| compound | system | theory | smallest bonded O–In distance [Å] | maximum bond distance r_max(O–In) [Å] |
|---|---|---|---|---|
| hydroxylated (111) surface of bixbyite-type In2O3 with a bridging OH coverage of 3.4 nm⁻² | surface O atom (bonded to 4 In; 1.9 Å below the surface's top heavy atom; one of 9 alike) | r2SCAN+rVV10 | 2.07 | 2.37 |